We ran PBEsol on TiSiC2 in P-4m2 and found that its calculated smallest valence-to-conduction band gap at the same k-point is 0.217 eV. We ran MS1 on ordered Rb0.5K0.5LiSe in #99 (-1.5% biaxial strain parallel to (110)) and found that its calculated smallest valence-to-conduction band gap at the same k-point is 3.309 eV.